Calculated properties

We ran DFT (r2SCAN) on monoclinic Cu2HgTiSSe3 (space group Cm, #8) (+1.5% shear deformation between [001] and [010]) and found that its mean NN distance is 2.369 Å, its shortest S–neighbor distance in the first coordination shell is 2.263 Å and its longest center-to-vertex distance in the S coordination polyhedron is 2.605 Å.
When Ag4IrCu (space group I422) (on the lattice of Mg4IrCu) is calculated with DFT (r2SCAN), the mean NN distance is 2.715 Å and the mean distance d_avg of the 15 nearest atoms from the Ag site is 3.134 Å.
We ran DFT (r2SCAN) on tetragonal Hg2STe (space group P-4m2, #115) ((001) biaxial strain, ε_∥ = +3%, ε_⊥ = 0) and found that its mean NN distance is 2.720 Å, its shortest Hg–neighbor distance in the first coordination shell is 2.674 Å and its longest center-to-vertex distance in the Hg coordination polyhedron is 2.859 Å.
When tetragonal Sr2Si3Al5 (space group P-4m2, #115) (keeping the Sr2Ga3Al5 lattice) is calculated with DFT (r2SCAN), the mean NN distance is 2.767 Å and the mean radius of the first coordination shell around the silicon site is 2.560 Å.
When rhombohedral Li4SrAs2 (lithium strontium arsenide) (space group R-3m, #166) (keeping the Li4SrP2 lattice) is calculated with DFT (r2SCAN), the mean NN distance is 2.604 Å and the mean distance d_avg of the 7 nearest atoms from the As site is 2.601 Å.
We ran DFT (r2SCAN) on trigonal ZrMo2SiC4 (space group P3m1, #156) ((10-10) biaxial strain, ε_∥ = +1%, ε_⊥ = 0) and found that its mean NN distance is 1.994 Å, its shortest Si–neighbor distance in the first coordination shell is 1.872 Å and its longest center-to-vertex distance in the Si coordination polyhedron is 2.058 Å.
We ran DFT (r2SCAN) on tetragonal Y2S (yttrium sulfide) (space group P4/nmm, #129) (keeping the Sc2S lattice) and found that its mean NN distance is 2.613 Å and its mean radius of the first coordination shell around the yttrium site is 2.612 Å.
We ran DFT (r2SCAN) on tetragonal Ca-Zn-Ga compound Ca3Zn2Ga (space group P4/mmm, #123) ((100) biaxial strain, ε_∥ = +1%, ε_⊥ = 0) and found that its mean NN distance is 3.178 Å, its shortest Ga–neighbor distance in the first coordination shell is 3.183 Å and its longest center-to-vertex distance in the Ga coordination polyhedron is 3.183 Å.
When TiNiCo4 (space group F-43m) (on the lattice of TiIrCo4) is calculated with DFT (r2SCAN) (remark: doubtful), the mean NN distance is 2.475 Å and the mean distance d_avg of the 16 nearest atoms from the Ni site is 2.777 Å.
We ran DFT (r2SCAN) on orthorhombic Hg3ZnSe2Te2 (space group Amm2, #38) (keeping the Cd3ZnSe2Te2 lattice) and found that its mean NN distance is 2.632 Å and its mean distance d_avg of the 4 nearest atoms from the Hg site is 2.739 Å.
When Rb2Ag2ThS4 (space group C2/m) (on the lattice of K2Ag2ThS4) is calculated with DFT (r2SCAN), the mean NN distance is 2.748 Å and the mean distance d_avg of the 11 nearest atoms from the Rb site is 3.508 Å.
We ran DFT (r2SCAN) on Ti3Te2Se (space group R32) (on the lattice of Zr3Te2Se) and found that its mean NN distance is 2.850 Å and its mean distance d_avg of the 6 nearest atoms from the Ti site is 2.874 Å.